DFT-r2SCAN gives MnNiRuAl in F-43m an absorption of a small sphere in water (400 to 700 nm) of 12 μm²/μm³ and an absorption of a small sphere in water (700 to 1350 nm) of 3.0 μm²/μm³.
r2SCAN+rVV10 predicts that C10H11CdNO8 in P-1 has an energy above hull of 134 meV/atom, a cohesive energy of 4.91 eV/atom and a density of 2.25 g/cm³.
r2SCAN+rVV10 gives RbCuCl3 in C2/c an elastic constant (C11) of 38.6 GPa, an elastic constant (C12) of 13.2 GPa, an elastic constant (C13) of 9.4 GPa, an elastic constant (C22) of 40.3 GPa, an elastic constant (C23) of 8.6 GPa and an elastic constant (C33) of 38.4 GPa.
DFT-r2SCAN predicts that Ba3GaAlSi2 in Imm2 has an electrons per atom (filled shells, Al 3p) of 2.5, a band centre from the Fermi level (filled shells, Al 3p) of -2.69 eV, an electrons per atom (filled shells, Si 3p) of 3.7 and a band centre from the Fermi level (filled shells, Si 3p) of -1.78 eV.